Simulation summary

## amorphous InGaZnO_x (In/Ga/Zn molar ratio 10/1/1), O atom (bonded to 3 In at 2.08 to 2.10 Å), defect-free, melt-quenched sample 7
r²SCAN with semicore states results
remark: such values missed their lab check; a learned potential made the glass
¹⁷O QCC (C_Q): 4.41 MHz